Formula & Symmetry & Theory & Result \\
\hline
C16H20CuN14 & P-1, #2 & r²SCAN+rVV10 & bulk modulus B0 20 GPa \\
CsRb(SH)2 & Pm, #6 & r²SCAN+rVV10 & me* along b 0.38 mₑ; electron effective mass me* at 15° to [10−1] 0.40 mₑ; electron effective mass me* at 9° to [101] 0.54 mₑ \\
VTe4 & P4/mcc & r²SCAN+rVV10 & conduction-band effective mass parallel to the ab plane 0.34 mₑ; me*[001] 1.8 mₑ \\
AgCu3Mn4O12 & Im-3 & r²SCAN+U & average volume per atom 9 A^3/atom \\